Computed values

Hg$_3$SSe$_2$ in Cc by PET-OMat-S (machine-learned potential) -> volume 29 A^3/atom
Al$_3$Ir$_2$La$_2$ in C2/m by r²SCAN+SOC -> volume 21 A^3/atom